First-principles data

At the DFT (r2SCAN) level, an In atom (with a share of the trapped electrons; neighbours O at 2.12, 2.24, 2.33 and 2.45 Å; nearest metal In at 2.99 Å; 2.13 Å from the defect) at an O vacancy holding one H (charge -1; as H on metal; the missing O was bonded to 4 In; nearest metals In at 1.5 Å, In at 2.1 Å, In at 2.2 Å, In at 2.5 Å and Zn at 3.7 Å) in amorphous In-Ga-Zn oxide (In:Ga:Zn = 5:1:6) (remark: not checked against measurements; a learned potential made the glass; it may ionize in a larger cell; metals trap two of the electrons, and in HSE06 such forms are almost never as stable as charge +1; without the cell's charged background, about 0.2 eV higher per unit of positive charge; with the core hole its sign may differ) shows an In 1s binding energy shift in the initial-state approximation, relative to the In mean in the pristine film of 0.28 eV and an initial-state chemical shift of the In 1s XPS binding energy from the same atom's defect-free value of 0.12 eV.
According to DFT (r2SCAN), an In atom (bonded to 6 O; 3.18 Å from the defect) at interstitial H (charge -1; as H on metal; nearest metals Zn at 1.9 Å, In at 1.9 Å, In at 2.1 Å, In at 3.1 Å and In at 3.2 Å) in amorphous 3:1:1 indium-gallium-zinc oxide (remark: not checked against measurements; a learned potential made the glass; usually not the lowest form at this charge; includes a lasting rearrangement of the glass; without the cell's charged background, about 0.2 eV higher per unit of positive charge; with the core hole its sign may differ) has an In 1s binding energy shift in the initial-state approximation, relative to the In mean in the pristine film of 0.00 eV and an initial-state chemical shift of the In 1s XPS binding energy from the same atom's defect-free value of 0.22 eV.
According to DFT (r2SCAN), an In atom (bonded to 5 O; 2.90 Å from the defect) at interstitial H (charge +1; as a hydroxyl; nearest metals In at 2.5 Å, In at 2.7 Å, Ga at 2.7 Å, In at 2.7 Å and In at 2.9 Å) in amorphous In-Ga oxide (In:Ga = 2:1) (remark: not checked against measurements; a learned potential made the glass; without the cell's charged background, about 0.2 eV higher per unit of positive charge; with the core hole its sign may differ) has an In 1s binding energy shift in the initial-state approximation, relative to the In mean in the pristine film of -0.31 eV and an initial-state chemical shift of the In 1s XPS binding energy from the same atom's defect-free value of 0.24 eV.
At the DFT (r2SCAN) level, an In atom (bonded to 6 O; to 5 O without the defect; 3.72 Å from the defect) at an O vacancy (charge +2; the missing O was bonded to 2 In and 2 Zn; nearest metals Zn at 2.4 Å, In at 2.6 Å, Zn at 2.6 Å, In at 2.7 Å and In at 3.3 Å) in amorphous 5:1:3 indium-gallium-zinc oxide (remark: not checked against measurements; a learned potential made the glass; includes a lasting rearrangement of the glass; without the cell's charged background, about 0.2 eV higher per unit of positive charge; with the core hole its sign may differ) shows an In 1s binding energy shift in the initial-state approximation, relative to the In mean in the pristine film of -0.03 eV and an initial-state chemical shift of the In 1s XPS binding energy from the same atom's defect-free value of -0.20 eV.
At the DFT (r2SCAN) level, an In atom (bonded to 6 O; 3.93 Å from the defect) at interstitial H (charge -1; as H on metal; nearest metals Zn at 1.7 Å, In at 1.9 Å, Zn at 2.9 Å, Zn at 3.4 Å and Ga at 3.5 Å) in amorphous 2:1:3 indium-gallium-zinc oxide (remark: not checked against measurements; a learned potential made the glass; usually not the lowest form at this charge; includes a lasting rearrangement of the glass; without the cell's charged background, about 0.2 eV higher per unit of positive charge; with the core hole its sign may differ) shows an In 1s binding energy shift in the initial-state approximation, relative to the In mean in the pristine film of -0.39 eV and an initial-state chemical shift of the In 1s XPS binding energy from the same atom's defect-free value of -0.16 eV.
According to DFT (r2SCAN), an In atom (with a share of the trapped electrons; neighbours O at 2.13, 2.14 and 2.15 Å; nearest metal Zn at 2.65 Å; 4.02 Å from the defect) at interstitial H (charge -1; as a hydroxyl; nearest metals In at 2.5 Å, In at 2.6 Å, In at 2.6 Å, In at 2.8 Å and In at 2.9 Å) in a-In-Zn-O (cation ratio In:Zn = 5:1) (remark: not checked against measurements; a learned potential made the glass; it may ionize in a larger cell; metals trap two of the electrons, and in HSE06 such forms are almost never as stable as charge +1; without the cell's charged background, about 0.2 eV higher per unit of positive charge; with the core hole its sign may differ) has an In 1s binding energy shift in the initial-state approximation, relative to the In mean in the pristine film of -0.01 eV and an initial-state chemical shift of the In 1s XPS binding energy from the same atom's defect-free value of -0.02 eV.
According to DFT (r2SCAN), an In atom (bonded to 6 O; 3.58 Å from the defect) at an O vacancy holding one H (charge +1; as H on metal; the missing O was bonded to 2 In and 2 Zn; nearest metals Zn at 1.9 Å, In at 2.1 Å, Zn at 2.6 Å, In at 3.0 Å and In at 3.6 Å) in a-In-Zn-O (cation ratio In:Zn = 1:1) (remark: not checked against measurements; a learned potential made the glass; without the cell's charged background, about 0.2 eV higher per unit of positive charge; with the core hole its sign may differ) has an In 1s binding energy shift in the initial-state approximation, relative to the In mean in the pristine film of -0.03 eV and an initial-state chemical shift of the In 1s XPS binding energy from the same atom's defect-free value of -0.01 eV.
At the DFT (r2SCAN) level, an In atom (bonded to 6 O; 3.89 Å from the defect) at interstitial H (charge -1; as a hydroxyl; nearest metals Ga at 2.7 Å, Zn at 2.7 Å, In at 2.8 Å, In at 3.0 Å and In at 3.2 Å) in amorphous 10:1:1 indium-gallium-zinc oxide (remark: not checked against measurements; a learned potential made the glass; it may ionize in a larger cell; metals trap two of the electrons, and in HSE06 such forms are almost never as stable as charge +1; includes a lasting rearrangement of the glass; without the cell's charged background, about 0.2 eV higher per unit of positive charge; with the core hole its sign may differ) shows an In 1s binding energy shift in the initial-state approximation, relative to the In mean in the pristine film of -0.34 eV and an initial-state chemical shift of the In 1s XPS binding energy from the same atom's defect-free value of -0.14 eV.
According to DFT (r2SCAN), an In atom (bonded to 6 O; 3.38 Å from the defect) at an O vacancy with one H 3.2 Å away (charge -1; as H on metal; the missing O was bonded to 4 In; the metals nearest to the vacant site are In at 1.8 Å, In at 1.8 Å, In at 2.4 Å, In at 3.8 Å and In at 3.8 Å) in amorphous In-Ga oxide (In:Ga = 3:1) (remark: not checked against measurements; a learned potential made the glass; metals trap two of the electrons, and in HSE06 such forms are almost never as stable as charge +1; without the cell's charged background, about 0.2 eV higher per unit of positive charge; with the core hole its sign may differ) has an In 1s binding energy shift in the initial-state approximation, relative to the In mean in the pristine film of -0.21 eV and an initial-state chemical shift of the In 1s XPS binding energy from the same atom's defect-free value of -0.13 eV.
According to DFT (r2SCAN), an In atom (bonded to 5 O; 3.61 Å from the defect) at an O vacancy holding one H (charge -1; as H on metal; the missing O was bonded to 1 In and 2 Ga; nearest metals Ga at 1.8 Å, In at 2.4 Å, Ga at 2.8 Å, In at 3.4 Å and Ga at 3.5 Å) in amorphous 3:2:1 indium-gallium-zinc oxide (remark: not checked against measurements; a learned potential made the glass; it may ionize in a larger cell; metals trap two of the electrons, and in HSE06 such forms are almost never as stable as charge +1; without the cell's charged background, about 0.2 eV higher per unit of positive charge; with the core hole its sign may differ) has an In 1s binding energy shift in the initial-state approximation, relative to the In mean in the pristine film of -0.14 eV and an initial-state chemical shift of the In 1s XPS binding energy from the same atom's defect-free value of -0.02 eV.
According to DFT (r2SCAN), an In atom (bonded to 5 O; 3.93 Å from the defect) at an O vacancy with one H 2.3 Å away (charge -1; as H on metal; the missing O was bonded to 1 In and 2 Ga; the metals nearest to the vacant site are Ga at 1.5 Å, Zn at 1.6 Å, Zn at 2.3 Å, Ga at 2.5 Å and Ga at 3.0 Å) in amorphous form of InGaZnO4 (remark: not checked against measurements; a learned potential made the glass; metals trap two of the electrons, and in HSE06 such forms are almost never as stable as charge +1; without the cell's charged background, about 0.2 eV higher per unit of positive charge; with the core hole its sign may differ) has an In 1s binding energy shift in the initial-state approximation, relative to the In mean in the pristine film of 0.08 eV and an initial-state chemical shift of the In 1s XPS binding energy from the same atom's defect-free value of -0.17 eV.
At the DFT (r2SCAN) level, an In atom (bonded to 6 O; 2.71 Å from the defect) at an O vacancy holding two H (charge +2; as one H on metal and a hydroxyl; the missing O was bonded to 3 In and 1 Zn; nearest metals In at 2.1 Å, In at 2.3 Å, Zn at 2.3 Å, In at 2.6 Å and Ga at 3.3 Å) in amorphous 4:1:1 indium-gallium-zinc oxide (remark: not checked against measurements; a learned potential made the glass; without the cell's charged background, about 0.2 eV higher per unit of positive charge; with the core hole its sign may differ) shows an In 1s binding energy shift in the initial-state approximation, relative to the In mean in the pristine film of -0.18 eV and an initial-state chemical shift of the In 1s XPS binding energy from the same atom's defect-free value of 0.41 eV.
At the DFT (r2SCAN) level, an In atom (bonded to 5 O; to 6 O without the defect; 2.45 Å from the defect) at an O vacancy holding two H (charge +2; as one H on metal and a hydroxyl; the missing O was bonded to 4 In; nearest metals In at 1.9 Å, In at 2.0 Å, In at 2.4 Å, In at 2.6 Å and In at 3.3 Å) in amorphous In-Zn oxide (In:Zn = 2:1) (remark: not checked against measurements; a learned potential made the glass; includes a lasting rearrangement of the glass; without the cell's charged background, about 0.2 eV higher per unit of positive charge; with the core hole its sign may differ) shows an In 1s binding energy shift in the initial-state approximation, relative to the In mean in the pristine film of 0.24 eV and an initial-state chemical shift of the In 1s XPS binding energy from the same atom's defect-free value of 0.29 eV.
At the DFT (r2SCAN) level, an In atom (neighbours O at 2.12, 2.12, 2.18, 2.19, 2.22 and 2.23 Å; nearest metal Ga at 3.14 Å; 2.6 Å from the defect) at interstitial H (charge +1; as a hydroxyl; nearest metals Ga at 2.5 Å, In at 2.6 Å, In at 2.8 Å, In at 2.8 Å and In at 3.1 Å) in amorphous 2:3:1 indium-gallium-zinc oxide (remark: not checked against measurements; a learned potential made the glass; without the cell's charged background, about 0.2 eV higher per unit of positive charge; with the core hole its sign may differ) shows an In 1s binding energy shift in the initial-state approximation, relative to the In mean in the pristine film of 0.04 eV and an initial-state chemical shift of the In 1s XPS binding energy from the same atom's defect-free value of 0.34 eV.
According to DFT (r2SCAN), an In atom (bonded to 5 O; 3.99 Å from the defect) at an O vacancy with two H 4.1 and 4.2 Å away (charge 0; as two H on metals; the missing O was bonded to 4 In; the metals nearest to the vacant site are In at 2.3 Å, In at 2.6 Å, In at 2.6 Å, In at 2.8 Å and Zn at 3.0 Å) in a-In-Zn-O (cation ratio In:Zn = 1:2) (remark: not checked against measurements; a learned potential made the glass; with the core hole its sign may differ) has an In 1s binding energy shift in the initial-state approximation, relative to the In mean in the pristine film of -0.04 eV and an initial-state chemical shift of the In 1s XPS binding energy from the same atom's defect-free value of -0.17 eV.
At the DFT (r2SCAN) level, an In atom (bonded to 6 O; 3.67 Å from the defect) at interstitial H (charge -1; as H on metal; nearest metals In at 1.7 Å, In at 2.2 Å, In at 2.6 Å, In at 2.8 Å and In at 2.9 Å) in amorphous form of In2O3 (remark: not checked against measurements; a learned potential made the glass; usually not the lowest form at this charge; without the cell's charged background, about 0.2 eV higher per unit of positive charge; with the core hole its sign may differ) shows an In 1s binding energy shift in the initial-state approximation, relative to the In mean in the pristine film of -0.71 eV and an initial-state chemical shift of the In 1s XPS binding energy from the same atom's defect-free value of 0.00 eV.
At the DFT (r2SCAN) level, an In atom (bonded to 5 O and 1 H; to 6 O without the defect; 2.28 Å from the defect) at an O vacancy holding one H (charge +1; as H on metal; the missing O was bonded to 2 In and 1 Ga; nearest metals Ga at 1.7 Å, In at 2.2 Å, In at 2.3 Å, In at 3.6 Å and In at 3.7 Å) in a-In-Ga-O (cation ratio In:Ga = 1:1) (remark: not checked against measurements; a learned potential made the glass; without the cell's charged background, about 0.2 eV higher per unit of positive charge; with the core hole its sign may differ) shows an In 1s binding energy shift in the initial-state approximation, relative to the In mean in the pristine film of 0.75 eV and an initial-state chemical shift of the In 1s XPS binding energy from the same atom's defect-free value of 0.60 eV.
At the DFT (r2SCAN) level, an In atom (bonded to 5 O; 3.03 Å from the defect) at an O vacancy (charge +2; the missing O was bonded to 1 In and 2 Zn; nearest metals Zn at 1.9 Å, Zn at 2.2 Å, Zn at 2.6 Å, In at 3.0 Å and In at 3.4 Å) in amorphous 1:1:4 indium-gallium-zinc oxide (remark: not checked against measurements; a learned potential made the glass; without the cell's charged background, about 0.2 eV higher per unit of positive charge; with the core hole its sign may differ) shows an In 1s binding energy shift in the initial-state approximation, relative to the In mean in the pristine film of -0.07 eV and an initial-state chemical shift of the In 1s XPS binding energy from the same atom's defect-free value of -0.27 eV.
According to DFT (r2SCAN), an In atom (bonded to 5 O; 3.77 Å from the defect) at an O vacancy holding one H (charge +1; as H on metal; the missing O was bonded to 1 In, 2 Ga and 1 Zn; nearest metals Ga at 1.8 Å, Zn at 1.8 Å, In at 2.2 Å, Ga at 2.9 Å and In at 3.7 Å) in amorphous In-Ga-Zn oxide (In:Ga:Zn = 2:1:1) (remark: not checked against measurements; a learned potential made the glass; without the cell's charged background, about 0.2 eV higher per unit of positive charge; with the core hole its sign may differ) has an In 1s binding energy shift in the initial-state approximation, relative to the In mean in the pristine film of 0.02 eV and an initial-state chemical shift of the In 1s XPS binding energy from the same atom's defect-free value of -0.20 eV.
At the DFT (r2SCAN) level, an In atom (bonded to 4 O; to 5 O without the defect; 2.69 Å from the defect) at an O vacancy (charge 0; the missing O was bonded to 2 In and 1 Ga; nearest metals In at 1.6 Å, Ga at 1.8 Å, In at 2.7 Å, Ga at 3.0 Å and Ga at 3.3 Å) in a-In-Ga-O (cation ratio In:Ga = 1:2) (remark: not checked against measurements; a learned potential made the glass; with the core hole its sign may differ) shows an In 1s binding energy shift in the initial-state approximation, relative to the In mean in the pristine film of 0.32 eV and an initial-state chemical shift of the In 1s XPS binding energy from the same atom's defect-free value of 0.48 eV.
According to DFT (r2SCAN), an In atom (bonded to 6 O; 3.62 Å from the defect) at interstitial H (charge -1; as H on metal; nearest metals Ga at 1.6 Å, In at 2.0 Å, In at 3.3 Å, Ga at 3.4 Å and Ga at 3.5 Å) in a-In-Ga-O (cation ratio In:Ga = 1:5) (remark: not checked against measurements; a learned potential made the glass; usually not the lowest form at this charge; without the cell's charged background, about 0.2 eV higher per unit of positive charge; with the core hole its sign may differ) has an In 1s binding energy shift in the initial-state approximation, relative to the In mean in the pristine film of -0.73 eV and an initial-state chemical shift of the In 1s XPS binding energy from the same atom's defect-free value of 0.00 eV.
According to DFT (r2SCAN), an In atom (bonded to 6 O; 2.78 Å from the defect) at an O vacancy (charge +2; the missing O was bonded to 1 In, 2 Ga and 1 Zn; nearest metals In at 2.1 Å, Zn at 2.3 Å, Ga at 2.4 Å, Ga at 2.4 Å and In at 2.8 Å) in amorphous 1:3:2 indium-gallium-zinc oxide (remark: not checked against measurements; a learned potential made the glass; without the cell's charged background, about 0.2 eV higher per unit of positive charge; with the core hole its sign may differ) has an In 1s binding energy shift in the initial-state approximation, relative to the In mean in the pristine film of 0.12 eV and an initial-state chemical shift of the In 1s XPS binding energy from the same atom's defect-free value of 0.08 eV.
According to DFT (r2SCAN), an In atom (bonded to 4 O and 1 H; to 5 O without the defect; 1.89 Å from the defect) at an O vacancy with one H 2.6 Å away (charge +1; as H on metal; the missing O was bonded to 1 In and 3 Zn; the metals nearest to the vacant site are Zn at 2.4 Å, Zn at 2.6 Å, Zn at 2.7 Å, In at 2.9 Å and Zn at 3.1 Å) in a-In-Zn-O (cation ratio In:Zn = 1:5) (remark: not checked against measurements; a learned potential made the glass; includes a lasting rearrangement of the glass; without the cell's charged background, about 0.2 eV higher per unit of positive charge; with the core hole its sign may differ) has an In 1s binding energy shift in the initial-state approximation, relative to the In mean in the pristine film of 0.26 eV and an initial-state chemical shift of the In 1s XPS binding energy from the same atom's defect-free value of 0.20 eV.
According to DFT (r2SCAN), an In atom (bonded to 6 O; 2.73 Å from the defect) at interstitial H (charge -1; as a hydroxyl; nearest metals Ga at 2.5 Å, In at 2.7 Å, In at 3.0 Å, Ga at 3.1 Å and Zn at 3.1 Å) in amorphous 1:2:1 indium-gallium-zinc oxide (remark: not checked against measurements; a learned potential made the glass; it may ionize in a larger cell; metals trap two of the electrons, and in HSE06 such forms are almost never as stable as charge +1; without the cell's charged background, about 0.2 eV higher per unit of positive charge; with the core hole its sign may differ) has an In 1s binding energy shift in the initial-state approximation, relative to the In mean in the pristine film of -0.14 eV and an initial-state chemical shift of the In 1s XPS binding energy from the same atom's defect-free value of 0.29 eV.
According to DFT (r2SCAN), an In atom (bonded to 5 O; 3.44 Å from the defect) at an O vacancy holding two H (charge +2; as one H on metal and a hydroxyl; the missing O was bonded to 1 Ga and 3 Zn; nearest metals Ga at 1.6 Å, Zn at 2.1 Å, Zn at 2.1 Å, Zn at 2.6 Å and In at 3.4 Å) in amorphous In-Ga-Zn oxide (In:Ga:Zn = 1:3:6) (remark: not checked against measurements; a learned potential made the glass; without the cell's charged background, about 0.2 eV higher per unit of positive charge; with the core hole its sign may differ) has an In 1s binding energy shift in the initial-state approximation, relative to the In mean in the pristine film of -0.11 eV and an initial-state chemical shift of the In 1s XPS binding energy from the same atom's defect-free value of -0.06 eV.